formula, case, functional, remark, result
"dried amorphous SiO2, with strained, exposed Si and 1.4 free OH per nm²", "C atom (bonded to H and 2 C; one of 3 alike) of intact adsorbed pyridine, coverage 0.69 per nm²", r2SCAN on r2SCAN+rVV10 geometries, "one small patch, and a learned potential made the glass; the surface is metastable, as it has a lower form; less sure, as electrons probably drifted into a level that the hole pulls down", "Bader atomic charge q(C) in the core-hole final state, hole charge counted -1.24 e; Bader electrons gained by the adsorbate upon core-hole creation (overestimates the charge transfer) 0.13"
hydroxylated (1̄11) surface of monoclinic HfO₂ with 2.3 terminal and 2.3 bridging OH groups per nm², "C atom (bonded to 3 F and C) of intact adsorbed CF3COOH, adsorbate coverage of 0.76 per nm²", r2SCAN on r2SCAN+rVV10 geometries, "at best metastable, as a reacted form is lower; a bond of the surface opens", "Bader charge on C in the ground state 1.86 e; Bader atomic charge q(C) in the core-hole final state, hole charge counted 0.93 e; Bader electrons gained by the adsorbate upon core-hole creation (overestimates the charge transfer) 0.23"
"O/TiN(111) (1 ML in bulk-continuation N sites, 1/3 of the O present as OH)", "C atom (in CH3O3S, which has no bond to the surface; bonded to 3 H and S) of reacted MeSO3H (split into CH3O3S (with no bond to the surface) and H (on O)), adsorbate coverage of 1.08 per nm²", r2SCAN on r2SCAN+rVV10 geometries, an idealized termination; other products may be lower, Bader charge on C in the ground state -0.21 e
H-terminated Si(110) (one H per top-layer Si atom), "C atom (in C5H9O2; bonded to 3 H and C; one of 2 alike) of reacted acetylacetone (enol) (turned into C5H9O2 (with H from the slab, on Si)), adsorbate coverage of 0.80 per nm²", r2SCAN on r2SCAN+rVV10 geometries, other products may be lower, "Bader charge on C in the ground state -0.04 e; Bader atomic charge q(C) in the core-hole final state, hole charge counted -1.10 e; Bader electrons gained by the adsorbate upon core-hole creation (overestimates the charge transfer) 0.12; CLS_max − CLS_min for C 1s over like atoms (initial state) 0.15 eV"
adsorbate-free Mo (110) facet, "C atom (bonded to 3 H and N; 2.8 Å above the adsorbate-free surface's top heavy atom; one of 4 alike) of intact adsorbed Sn(NMe2)4, adsorbate coverage of 0.89 per nm²", r2SCAN on r2SCAN+rVV10 geometries, "at best metastable, as a reacted form is lower", "Bader charge on C in the ground state 0.32 e; Bader atomic charge q(C) in the core-hole final state, hole charge counted -0.80 e; Bader electrons gained by the adsorbate upon core-hole creation (overestimates the charge transfer) 0.56; CLS_max − CLS_min for C 1s over like atoms (initial state) 0.14 eV"
bare alpha-Al₂O₃ (0001), "C atom (bonded to H and 2 C; one of 3 alike) of intact adsorbed pyridine, adsorbate coverage of 0.73 per nm²", r2SCAN on r2SCAN+rVV10 geometries, -, Bader charge on C in the ground state 0.04 e; CLS_max − CLS_min for C 1s over like atoms (initial state) 0.36 eV
adsorbate-free W (110) facet, "C atom (in C8H13Pt; bonded to H and 2 C) of reacted Pt(MeCp)Me3 (split into C8H13Pt (on W) and CH3 (on W)), adsorbate coverage of 0.88 per nm²", r2SCAN on r2SCAN+rVV10 geometries, other products may be lower, "Bader charge on C in the ground state -0.08 e; Bader atomic charge q(C) in the core-hole final state, hole charge counted -1.24 e; Bader electrons gained by the adsorbate upon core-hole creation (overestimates the charge transfer) 0.87"
Ru(0001)-(2×2) with 0.25 ML of O in hcp sites, "C atom (in C10H9Ru; bonded to H, 2 C and Ru; one of 8 alike) of the adsorbed product of the step RuCp2 → C10H9Ru* + H* (RuCp2 dissociates at a C-H bond of a ring), adsorbate coverage of 0.99 per nm²", r2SCAN on r2SCAN+rVV10 geometries, the product may have lower forms, Bader charge on C in the ground state -0.14 e; CLS_max − CLS_min for C 1s over like atoms (initial state) 0.34 eV